Simulation summary

DFT (PBEsol) predicts that TiWN2 (space group Imm2) has an average DOS within approximately ±0.4 eV of the Fermi level of 0.093 states/eV per atom.
RPBE predicts that neutral antisite P on the As sublattice in CaFe2PAs (space group I4mm) (25-atom simulation cell) has an average DOS within approximately ±0.4 eV of the Fermi level of 0.531 states/eV per atom.